We ran r²SCAN on Ag₂PdPt₃S₈ [P2/m] (300 K) and found that its median phonon MFP for thermal transport is 81 nm, its median group velocity of heat-carrying phonons is 2.0 km s⁻¹ and its median τ_ph (heat carriers) is 33 ps. We ran r2SCAN+rVV10 on GdRbTe₄ [P4/nbm] (300 K) and found that its median phonon MFP for thermal transport is 19 nm, its median group velocity of heat-carrying phonons is 1.7 km s⁻¹ and its median τ_ph (heat carriers) is 10 ps. When MgCdSe2 [Cm] (at 300 K) is calculated with r2SCAN+rVV10, the median phonon MFP for thermal transport is 94 nm, the median group velocity of heat-carrying phonons is 1.9 km s⁻¹ and the median τ_ph (heat carriers) is 47 ps. We ran r2SCAN+rVV10 on Br₆Ca₂Ge [P3̄1m] (300 K) and found that its median phonon MFP for thermal transport is 13 nm, its median group velocity of heat-carrying phonons is 1.7 km s⁻¹ and its median τ_ph (heat carriers) is 7.4 ps. When CrGaS₃ [C2/c] (300 K) is calculated with r²SCAN, the median phonon MFP for thermal transport is 220 nm, the median group velocity of heat-carrying phonons is 3.4 km s⁻¹ and the median τ_ph (heat carriers) is 47 ps. When CuDy₃Se₇Sn [P6₃] (300 K) is calculated with r²SCAN, the median phonon MFP for thermal transport is 11 nm, the median group velocity of heat-carrying phonons is 1.5 km s⁻¹ and the median τ_ph (heat carriers) is 6.3 ps. When beta-O₅PV [Pnma] (300 K) is calculated with r²SCAN, the median phonon MFP for thermal transport is 16 nm, the median group velocity of heat-carrying phonons is 3.1 km s⁻¹ and the median τ_ph (heat carriers) is 5.7 ps. When AlGa₃Sb₄ [P4̄3m] (600 K) is calculated with r2SCAN+rVV10, the median phonon MFP for thermal transport is 380 nm, the median group velocity of heat-carrying phonons is 2.4 km s⁻¹ and the median τ_ph (heat carriers) is 170 ps. We ran r²SCAN on LaP₅ [P2₁/m] (600 K) and found that its median phonon MFP for thermal transport is 8.9 nm, its median group velocity of heat-carrying phonons is 2.4 km s⁻¹ and its median τ_ph (heat carriers) is 3.4 ps. When SrSnSiO5 [C2/c] (at 600 K) is calculated with r²SCAN, the median phonon MFP for thermal transport is 2.3 nm, the median group velocity of heat-carrying phonons is 2.6 km s⁻¹ and the median τ_ph (heat carriers) is 0.91 ps. When Dy₂O₁₂W₃ [C2/c] (600 K) is calculated with r²SCAN, the median phonon MFP for thermal transport is 5.7 nm, the median group velocity of heat-carrying phonons is 1.9 km s⁻¹ and the median τ_ph (heat carriers) is 2.8 ps. We ran r²SCAN on Al₂GeO₅ [Cmcm] (600 K) and found that its median phonon MFP for thermal transport is 24 nm, its median group velocity of heat-carrying phonons is 4.5 km s⁻¹ and its median τ_ph (heat carriers) is 4.0 ps. When PdP2 [Pa-3] (at 600 K) is calculated with r²SCAN, the median phonon MFP for thermal transport is 90 nm, the median group velocity of heat-carrying phonons is 3.6 km s⁻¹ and the median τ_ph (heat carriers) is 22 ps. When Ba2NdRuO6 [C2/m] (at 300 K) is calculated with r²SCAN, the median phonon MFP for thermal transport is 2.7 nm, the median group velocity of heat-carrying phonons is 2.1 km s⁻¹ and the median τ_ph (heat carriers) is 1.6 ps. When In₆IrO₁₂ [R3̄] (300 K) is calculated with r²SCAN, the median phonon MFP for thermal transport is 48 nm, the median group velocity of heat-carrying phonons is 2.9 km s⁻¹ and the median τ_ph (heat carriers) is 13 ps. When cubic In₂S₄Zn (300 K) is calculated with r²SCAN, the median phonon MFP for thermal transport is 150 nm, the median group velocity of heat-carrying phonons is 2.8 km s⁻¹ and the median τ_ph (heat carriers) is 50 ps.